DFT results

crystal & system & theory & remark & E⊥ in the film (normal to the film plane, negative if opposing P) [MV/cm] \\
\hline
(0001)-oriented wurtzite Al0.67Sc0.33N between shorted (111)-oriented platinum electrodes & 8 cation planes thick, ordered alloy (minority cations in zigzag chains), epitaxially strained fcc Pt, ideally abrupt interfaces, single polar domain, Mo as the top electrode's first atomic plane, P down, away from the top interface & r2SCAN+rVV10 & not checked against measurements; an electrode reconstructed & 8.5 \\
short-circuited W(110)/Hf0.5Zr0.5O2(001)/W(110) capacitor with a polar Pca2_1 film & 8 cation planes thick, ordered alloy, bcc W strained to the oxide's in-plane lattice, abrupt single-domain model, P relative to fluorite (cubic), top W electrode with its interface plane replaced by Ta, P toward the top interface & LDA on r2SCAN+rVV10 geometries & not checked against measurements & -0.4 \\